DFT results

ZrMo2S8 (C2/m) was studied in r2SCAN+D3(BJ), where its density equals 3.588 g cm⁻³, its avg. NN distance r$_{NN}$ equals 2.237 angstrom, its cell length a equals 10.90 angstrom, its lattice parameter b equals 7.442 angstrom, its lattice constant c equals 6.177 angstrom and its β angle of the conventional unit cell equals 94.64 deg.

Within PBEsol, RbTaSI$_{3}$Cl (No. 1) is found to have a density of 4.769 g cm⁻³, an avg. NN distance r$_{NN}$ of 2.638 angstrom, a cell length a of 4.830 angstrom, a lattice parameter b of 7.276 angstrom, a lattice constant c of 7.747 angstrom and an avg. NN distance (Cl) of 2.381 angstrom.